Calculated properties

Calculations on KInS3 in Cmc21 with DFT-HSE06 yield a theoretical band-gap energy of 1.3 eV.
With HISS, we obtain for AlB2-type ZrB2 in P6/mmm a DOS within ~0.4 eV of E_F of 0.090 states/eV per atom.
Calculations on Ir₃WO₈ in No. 71 with TM yield a theoretical band-gap energy of 0.0 eV.
Calculations on FeGa2Si in P63/mmc with PET-OMat-S (machine-learned potential) (remark: without LO-TO splitting) yield a top zone-centre optical mode of 365 cm-1.
With DFT-r2SCAN, we obtain for SrPbV₂O₈ in No. 147 (in the SrGeV₂O₈ lattice) (remark: without LO-TO splitting) a top zone-centre optical mode of 997 cm-1.
Calculations on InSbSSe₂ in No. 156 with rVV10 yield an effective mass of electrons of 0.16 m_0.
With WC, we obtain for CaAlF₆ in No. 225 a volume per atom of 17 A^3/atom.
With MACE-MPA-0 (machine-learned potential), we obtain for HfZr₂TiO₈ in No. 6 (at 1.5 GPa) a volume per atom of 20 A^3/atom.
With HSE06+D3(BJ), we obtain for GeSn₂S₆ in No. 148 a formation energy from the elements of -0.5 eV/atom.
Calculations on ScYN₂ in No. 65 with PET-OMAD-S (machine-learned potential) yield a compression modulus of 172 GPa.
With vdW-DF3-opt1, we obtain for GeSe2 in I41/amd a volume per atom of 21 A^3/atom.
Calculations on Ta₆Nb in No. 148 with DFT-PBEsol yield a volume per atom of 18 A^3/atom.